HSE06 predicts that C10H16Br2N2O2S [P-1] has a theoretical least direct gap of 4.80 eV and a theoretical band gap with spin-orbit coupling of 4.70 eV.

r2SCAN+rVV10 predicts that Li2(OH)Cl [P4mm] has a theoretical least direct gap of 6.15 eV.

HSE06 gives C10H10AuClN2S2 [C2/c] a theoretical least direct gap of 3.21 eV, a theoretical band gap with spin-orbit coupling of 3.06 eV and a theoretical least direct gap with spin-orbit coupling of 3.18 eV.

HSE06 gives VCs3Cl7 [P4/mbm] a theoretical least direct gap of 1.95 eV.

HSE06 gives IrBr2Cl [C2/m] a theoretical least direct gap of 3.02 eV, a theoretical band gap with spin-orbit coupling of 2.91 eV and a theoretical least direct gap with spin-orbit coupling of 2.97 eV.

HSE06 gives CoSb2O4 [P42/m] a theoretical least direct gap of 3.08 eV and a theoretical band gap with spin-orbit coupling of 3.00 eV.

HSE06 predicts that PaOI [C2/m] has a theoretical least direct gap of 0.95 eV.

HSE06 predicts that YBa3B9O18 [P63/m] has a theoretical least direct gap of 7.41 eV and a theoretical band gap with spin-orbit coupling of 7.08 eV.

r2SCAN gives RuPr2LiO6 [P21/c] (remark: 4f levels left out) a theoretical least direct gap of 1.28 eV.

HSE06 gives SrCuAtO6 [P312] a theoretical least direct gap of 2.81 eV and a theoretical band gap with spin-orbit coupling of 2.75 eV.

r2SCAN+rVV10 predicts that CsNiPuS3 [Cmcm] has a theoretical least direct gap of 0.10 eV and a theoretical band gap with spin-orbit coupling of 0.00 eV.

HSE06 predicts that Ba3P3O10Cl [Pca21] has a theoretical least direct gap of 7.04 eV and a theoretical band gap with spin-orbit coupling of 7.04 eV.

HSE06 gives K3Al4(PO4)2F9 [P21/m] a theoretical least direct gap of 7.55 eV and a theoretical band gap with spin-orbit coupling of 7.55 eV.

HSE06 predicts that Ba13Sn8Si6P22 [I-42m] has a theoretical least direct gap of 1.49 eV, a theoretical band gap with spin-orbit coupling of 1.38 eV and a theoretical least direct gap with spin-orbit coupling of 1.48 eV.

HSE06 gives Ag2KCl3 [Cmcm] a theoretical least direct gap of 3.58 eV and a theoretical band gap with spin-orbit coupling of 3.30 eV.

r2SCAN gives magnetoplumbite-type Ga12PbO19 a theoretical least direct gap of 3.12 eV and a theoretical band gap with spin-orbit coupling of 3.11 eV.